First-principles data

## NbCo3Al2 (P4/mmm), at 10 GPa
DFT-LDA results
D(E) averaged from about 0.2 eV below to about 0.2 eV above EF: 0.487 states/eV per atom

## tetragonal SrLiO₂ (#123)
PBEsol+D3(BJ) results
D(E) averaged from about 0.2 eV below to about 0.2 eV above EF: 0.846 states/eV per atom
avg. Fermi velocity vF: 2.380 10⁵ m/s

## VS (Cm), on the lattice of NbS
r2SCAN+rVV10 results
D(E) averaged from about 0.2 eV below to about 0.2 eV above EF: 0.687 states/eV per atom
avg. Fermi velocity vF: 1.524 10⁵ m/s
spin polarization ratio near the Fermi energy: 42.85 %
largest atomic spin magnetic moment: 1.733 μB

## trigonal PbGe₂SSe₂ (#164)
DFT-LDA results
D(E) averaged from about 0.2 eV below to about 0.2 eV above EF: 0.012 states/eV per atom